Calculated properties

[GGA-PBEsol] ZrIr3 [P63/mmc]: resistivity ρ at 300 K = 18.7 uOhm cm